{"formula": "TaRb3Se4", "sg": "No. 114", "xc": "DFT-PBE", "volume per atom [Å^3/atom]": 38.1}
{"formula": "MnCrLiGe", "sg": "No. 216", "xc": "DFT-r2SCAN", "magnetic moment [μB/atom]": 0.06}
{"formula": "BiBaCs", "sg": "No. 129", "xc": "DFT-PBE", "volume per atom [Å^3/atom]": 56.5}
{"formula": "Bi2O3", "sg": "No. 62", "xc": "r²SCAN+D4", "enthalpy of formation [eV per atom]": -1.29, "lab value": "Bi2O3 (monoclinic, P21/c): formation enthalpy = -574 kJ/mol (298 K)"}